According to DFT-r2SCAN, Ti2TaNbRu4 (P4/mmm, tetragonal) has an electronic density of states near the Fermi level (within about 0.4 eV) of 0.715 states/eV per atom.

According to DFT-PBEsol, Ta5VN6 (P-6) has an electronic density of states near the Fermi level (within about 0.4 eV) of 0.182 states/eV per atom.

According to PET-OMat-S (machine-learned potential), the point defect Ga_{Si} (next to 3 Mo, 5 Si and 2 W) in WMoSi4 (Imma, orthorhombic) (1 in 24) has an energy of substitution of 0.6 eV.

At the DFT-r2SCAN level, the point defect V_{Te}^{×} (4-fold site) in a sheet of LaTe3 (32-atom cell, Te-rich) (remark: doubtful: it includes the strain energy of another functional's geometry) shows a defect formation enthalpy ΔHf of 0.5 eV.

According to HSE06@PBE, the point defect Te_{S} in PtSnS (P213, cubic) (1 in 8) has a calculated largest gap near EF of 0.888 eV and a calculated E_LUMO − E_HOMO of 0.888 eV.

According to vdW-DF-C09, the point defect V_{Se}^{×} in MoNbS2Se2 (P-6m2, hexagonal) (24-atom cell) has an electronic density of states near the Fermi level (within about 0.4 eV) of 0.319 states/eV per atom.

At the DFT (LDA) level, the (11-20) surface of Ag2F (P-3m1, trigonal) (5.8 Å film) shows an average distance from each atom to its closest neighbor of 2.368 Å, a vertical distance between the film's topmost and bottommost nuclei of 4.335 Å and a minimum interatomic distance of 2.364 Å.

According to DFT-PBEsol, the point defect Fe_{Ni}^{×} (next to 4 Co, 4 Fe and 4 Ni) in FeCo4Ni3 (P-4m2, tetragonal) (32-atom cell) has an avg. 1NN radial relaxation around the defect (+ outward, − inward) of 0.005 Å and a max. displacement of host atoms of 0.014 Å.

At the DFT-PBE level, the (11-20) surface of ScNbC2 (R-3m, rhombohedral) (6.4 Å film) shows an average distance from each atom to its closest neighbor of 2.091 Å, a vertical distance between the film's topmost and bottommost nuclei of 4.737 Å and a minimum interatomic distance of 2.031 Å.

According to DFT-PBE, the (001) surface of Ir (9.7 Å film) has a specific surface energy of 2.8 J/m2.

At the PBE+D3(BJ) level, the point defect Al_{Sn} (site 2 of 2) in Zr2Sn2S7Se (P3m1, trigonal) (1 in 6) shows a calculated largest gap near EF of 0.349 eV and a calculated E_LUMO − E_HOMO of 0.000 eV.

According to DFT-PBE, Ga2Al2P3As (Cm) (remark: doubtful) has an electron band mass of 0.12 m_0.